OFR2 run on AlZnPd₂Sr(100) surface (I4̄m2), 4.2 Å film finished: workfunction = 3.40 eV
DFT (LDA) run on Sc2BiSbTe6 (Cm), sheet, 1 layer (remark: doubtful: it includes the strain energy of another functional's geometry) finished: E_form = -0.63 eV per atom
DFT-PBEsol run on A15 AuTi₃, Cr_{Ti} defect, 1 in 24 finished: substitution energy E_sub = 0.68 eV
DFT-HSE06 run on ZnPd₄Ti₂Mg (R3̄m), V_{Ti} (q = 0) defect, 32-atom cell finished: density of electronic states g(E) within roughly 0.4 eV on either side of the Fermi level = 0.605 states/eV per atom
PET-OMat-S (machine-learned potential) run on Ni₁₀Fe₂AsP (I4/mmm) finished: bulk modulus K = 182 GPa
SevenNet-0 (machine-learned potential) run on Zr8Cu2GaPd (P422) finished: average volume per atom = 19.9 Å³/atom
DFT-HSE06 run on NiHf₂ (I4/mcm) (remark: doubtful: the average over energy may be far from the value at the Fermi level itself, and can even change the other way) finished: density of electronic states g(E) within roughly 0.4 eV on either side of the Fermi level = 0.644 states/eV per atom
r2SCAN+rVV10 run on Ti₂PSe₂ (R3̄m), two-dimensional crystal, 3 layers finished: density of electronic states g(E) within roughly 0.2 eV on either side of the Fermi level = 0.389 states/eV per atom
DFT-HSE06 run on LaAgAl4Ge2 (R-3m), (10-10) surface, 6.1 Å film (remark: doubtful) finished: workfunction = 3.92 eV
mBEEF run on Cu2O3 (Fdd2), (110) surface, 11.2 Å film (remark: doubtful: it includes the strain energy of another functional's geometry) finished: surface formation energy = 1.28 J/m²
DFT (LDA) run on Al₃Ga₃P₄As₂ (P4̄m2), Cuᵢ (q = 0) defect, 24-atom cell, from the pure elements (remark: doubtful: it includes the strain energy of another functional's geometry) finished: defect formation enthalpy ΔH_f = 1.66 eV
SevenNet-0+D3(BJ) (machine-learned potential) run on Sr2CdTeO6 (C2/m) finished: G_H = 32.33 GPa, Young's modulus E in the Hill approximation = 88.62 GPa, ν_VRH = 0.370, polycrystalline longitudinal sound velocity = 5.084 km/s, S-wave velocity of the polycrystalline material = 2.306 km/s, elastic Debye temperature θ_D = 321.4 K
DFT-PBEsol run on Cd2HgS3 (Cmc21), (100) surface, 18.6 Å film finished: theoretical E_g^dir = 0.970 eV
HSE03 run on BiAuPd₂ (Fm3̄m) finished: density of electronic states g(E) within roughly 0.4 eV on either side of the Fermi level = 0.301 states/eV per atom
DFT-r2SCAN run on Cd₂Mg₂S₃Te (R3m), Bi_{Te} defect, 1 in 4 finished: lattice constant a = 4.190 Å, c lattice constant = 42.02 Å, mean distance between the dopant and its 4 nearest neighbours = 2.793 Å, change in average atomic volume = 0.286 %
DFT-r2SCAN run on Ca4ZnO5 (I4) finished: average electron effective mass = 0.43 m_0
DFT-PBEsol run on IrMo(110) surface (P4/mmm), 7.7 Å film finished: workfunction = 4.79 eV
DFT-PBEsol run on Zr₄HfC₄N (I4/mmm) finished: average volume per atom = 12.5 Å³/atom
PET-MAD-S 1.6 (machine-learned potential) run on SnTl₂MgTe₄ (I4̄2m), Ga_{Sn} defect, 1 in 4 finished: substitution energy E_sub = -0.22 eV
DFT (LDA) run on Sn₅Mg₃O₈ (Cmm2) finished: theoretical band-gap energy = 0.66 eV
SCAN+rVV10 run on TiCr₂MnSe₆ (R3), Sn_{Cr} defect (site 1 of 2), 1 in 6 finished: total magnetization of the cell = 1 Bohr magnetons, largest on-site spin moment = 4.272 Bohr magnetons
PET-OMAD-S (machine-learned potential) run on ZrNb2C3 (Immm) finished: average volume per atom = 11.5 Å³/atom
DFT-PBEsol run on Ga₂ZnPt₂ (P4/mbm) finished: average volume per atom = 15.4 Å³/atom
DFT-HSE06 run on Ni₂TbGe₂(100) surface (I4/mmm), 4.0 Å film finished: density of electronic states g(E) within roughly 0.2 eV on either side of the Fermi level = 0.448 states/eV per atom, spin polarization near the Fermi level = -11.40 %, largest on-site spin moment = 6.035 Bohr magnetons